With RPBE, we obtain for Ru substituting for Al at the NiAl(110)/Ta-terminated WC-type TaN(0001) coincidence interface (solute coverage 1 atom per 1.51 nm², 13:20 coincidence cell, 16.1° rotation, TaN strained 1.5% and -0.6%) (remark: the same calculation in r2SCAN missed its lab check; an idealized interface, with no sites tried inside the TaN; the conductor would break within itself first) a solute-induced change in the work of separation per solute atom in the Rice-Wang model, solute on the NiAl side after fracture (negative = embrittling) of 1.35 eV. With RPBE, we obtain for Ru_Mo substitution at the coincidence-site-lattice interface between tetragonal MoSi₂(110) and β-Si₃N₄(0001) (solute coverage 1 atom per 0.53 nm², 3:1 coincidence cell, 29.9° rotation, Si₃N₄ strained 3.1% and 2.8%) (remark: the same calculation in r2SCAN missed its lab check; an idealized interface, with no sites tried inside the Si3N4; the fracture surfaces are metastable; includes a transfer of charge that parted faces wouldn't have) a solute-induced change in the work of separation per solute atom in the Rice-Wang model, solute on the Si₃N₄ side after fracture (negative = embrittling) of 5.05 eV. With r2SCAN, we obtain for vanadium impurity at the (10-12)[1-210] symmetric tilt boundary in hexagonal close-packed ruthenium (Γ = 1/0.69 atoms/nm²) (remark: only its sign was checked against measurements) a Rice-Wang strengthening energy per solute atom (positive = strengthening, negative = embrittling), solute in its most stable site on either fracture surface of -0.07 eV and a ΔW_sep per unit area with the solute on its preferred fracture surface, at the most stable site of -0.02 J m-2. With RPBE, we obtain for Be segregated at the Σ9 (114)[1-10] symmetric tilt grain boundary in bcc Mo (Γ = 1/0.84 atoms/nm²) (remark: only its sign in r2SCAN was checked against measurements) a Rice-Wang strengthening energy per solute atom (positive = strengthening, negative = embrittling), solute in its most stable site on either fracture surface of -0.25 eV. With RPBE, we obtain for Sn at the Ir/TaN coincidence phase boundary, (111) plane of Ir against the Ta-terminated (0001) plane of WC-type TaN (solute coverage 1 atom per 1.02 nm², 16:13 coincidence cell, 13.9° rotation, TaN strained 2.7% and 2.7%) (remark: the same calculation in r2SCAN missed its lab check; an idealized interface, with no sites tried inside the TaN; the conductor would break within itself first) a solute-induced change in the work of separation per solute atom in the Rice-Wang model, solute on the TaN side after fracture (negative = embrittling) of -1.55 eV. Calculations on Ni in place of Al at the Σ = 3 (112) symmetric tilt grain boundary (tilt axis [1-10]) in L1_2 Al₃Sc (Γ = 1/1.64 atoms/nm²) with r2SCAN (remark: not checked against measurements; the host has moments that may be an artifact; the cut leaves faces that lie above the crystal's plain ones) yield a Rice-Wang strengthening energy per solute atom (positive = strengthening, negative = embrittling), solute in its most stable site on either fracture surface of -0.32 eV, a ΔW_sep per unit area with the solute on its preferred fracture surface, at the most stable site of -0.03 J m-2 and a solute segregation energy to the free surface of Al₃Sc, substitutional bulk reference, most favourable site on either fracture surface (negative favours segregation) of -0.53 eV. With r2SCAN, we obtain for F at the Σ5 (001) twist grain boundary in fcc Cu (Γ = 1/0.64 atoms/nm²) (remark: only its sign was checked against measurements) a Rice-Wang strengthening energy per solute atom (positive = strengthening, negative = embrittling), solute in its most stable site on either fracture surface of -1.78 eV and a ΔW_sep per unit area with the solute on its preferred fracture surface, at the most stable site of -0.45 J m-2. Calculations on titanium on Ru sites in the RuAl(110) / N-terminated TiN(111) coincidence interface (solute coverage 1 atom per 1.64 nm², 13:21 coincidence cell, 11.3° rotation, TiN strained 1.7% and -1.2%) with RPBE (remark: the same calculation in r2SCAN missed its lab check; an idealized interface, with no sites tried inside the TiN) yield a solute-induced change in the work of separation per solute atom in the Rice-Wang model, solute on the RuAl side after fracture (negative = embrittling) of 1.59 eV.